| Compound | Space group | Theory | Result |
|---|---|---|---|
| rhombohedral Y8SiTe4Se3 | R-3m, no. 166 | r2SCAN+rVV10 | Te 5p-band center vs. EF (occupied states) -4.18 eV; selenium 4p occupation number per atom 4.6; Se 4p-band center vs. EF (occupied states) -5.25 eV |
| VSiTe3 | P-1 | r2SCAN+rVV10 | Te 5p-band center vs. EF (occupied states) -2.54 eV |
| monoclinic Ca2GaGeAs | P21/m, no. 11 | r2SCAN+rVV10 | Ge 4p-band center vs. EF (occupied states) -2.06 eV; arsenic 4s occupation number per atom 1.7; As 4s-band center vs. EF (occupied states) -10.71 eV; arsenic 4p occupation number per atom 4.6; As 4p-band center vs. EF (occupied states) -2.35 eV |
| La8As4Se3S | R-3m | r2SCAN+rVV10 | As 4p-band center vs. EF (occupied states) -2.58 eV; selenium 4p occupation number per atom 4.5; Se 4p-band center vs. EF (occupied states) -4.26 eV; sulfur 3p occupation number per atom 4.6; S 3p-band center vs. EF (occupied states) -4.38 eV |
| Na3Sc2PaTe6 | C2/m | r2SCAN+rVV10 | Te 5s-band center vs. EF (occupied states) -11.85 eV; tellurium 5p occupation number per atom 4.7; Te 5p-band center vs. EF (occupied states) -3.45 eV |
| trigonal indium tin antimonide (InSnSb) | P3m1, no. 156 | r2SCAN+rVV10 | Sn 5p-band center vs. EF (occupied states) -3.24 eV; antimony 5s occupation number per atom 1.6; Sb 5s-band center vs. EF (occupied states) -9.35 eV; antimony 5p occupation number per atom 3.4; Sb 5p-band center vs. EF (occupied states) -3.02 eV |
| orthorhombic TaMo3Se2S6 | Pmm2, no. 25 | r2SCAN+rVV10 | S 3p-band center vs. EF (occupied states) -3.33 eV |
| monoclinic Y2Mo2Ge2C | C2/m, no. 12 | DFT-r2SCAN | Ge 4p-band center vs. EF (occupied states) -3.19 eV; carbon 2p occupation number per atom 3.2; C 2p-band center vs. EF (occupied states) -3.55 eV |
| monoclinic MnTeSe4 | P2/m, no. 10 | r2SCAN+rVV10 | Se 4p-band center vs. EF (occupied states) -3.02 eV |
| orthorhombic calcium lanthanum telluride (Ca3LaTe4) | Cmmm, no. 65 | r2SCAN+rVV10 | Te 5p-band center vs. EF (occupied states) -3.85 eV |
| TiTa2Se2S4 | P3m1 | r2SCAN+rVV10 | S 3p-band center vs. EF (occupied states) -3.39 eV |
| hexagonal Zr4SnC2P | P-6m2, no. 187 | DFT-r2SCAN | C 2p-band center vs. EF (occupied states) -3.07 eV; phosphorus 3p occupation number per atom 3.8; P 3p-band center vs. EF (occupied states) -2.91 eV |
| monoclinic sodium neptunium titanium sulfide (Na2NpTi2S6) | C2/m, no. 12 | DFT-r2SCAN | S 3p-band center vs. EF (occupied states) -3.49 eV |
| tetragonal lanthanum bismuth sulfide (LaBiS) | P4/nmm, no. 129 | r2SCAN+rVV10 | Bi 6p-band center vs. EF (occupied states) -2.63 eV; sulfur 3p occupation number per atom 4.7; S 3p-band center vs. EF (occupied states) -3.31 eV |
| cubic indium titanium sulfide (InTi4S8) | F-43m, no. 216 | DFT-r2SCAN | S 3p-band center vs. EF (occupied states) -3.67 eV |
| monoclinic PtAsSe4 | C2/m, no. 12 | r2SCAN+rVV10 | Se 4p-band center vs. EF (occupied states) -3.44 eV |
| orthorhombic cerium tritelluride | Cmcm, no. 63 | r2SCAN+rVV10 | Te 5p-band center vs. EF (occupied states) -2.77 eV |
| monoclinic thallium manganese iodide (Tl3Mn2I8) | C2/m, no. 12 | r2SCAN+U+rVV10 | I 5p-band center vs. EF (occupied states) -1.74 eV |
| orthorhombic lithium europium antimonide (LiEuSb) | Pnma, no. 62 | r2SCAN+rVV10 | Sb 5p-band center vs. EF (occupied states) -2.49 eV |
| tetragonal indium tin selenide (In2SnSe) | I-42d, no. 122 | r2SCAN+rVV10 | Sn 5p-band center vs. EF (occupied states) -2.02 eV; selenium 4p occupation number per atom 4.5; Se 4p-band center vs. EF (occupied states) -3.47 eV |
| Zr4Ta2Ge3C3 | C2/c | DFT-r2SCAN | Ge 4p-band center vs. EF (occupied states) -3.27 eV; carbon 2p occupation number per atom 3.3; C 2p-band center vs. EF (occupied states) -4.08 eV |
| Rb2MnU2S6 | C2/m | r2SCAN+rVV10 | U 5f-band center vs. EF (occupied states) -1.21 eV; sulfur 3p occupation number per atom 4.7; S 3p-band center vs. EF (occupied states) -3.31 eV |
| orthorhombic potassium bismuth sulfide (KBi4S6) | Cmcm, no. 63 | r2SCAN+rVV10 | S 3p-band center vs. EF (occupied states) -3.67 eV |
| orthorhombic Y3AsSe2 | Immm, no. 71 | DFT-r2SCAN | Se 4p-band center vs. EF (occupied states) -5.13 eV |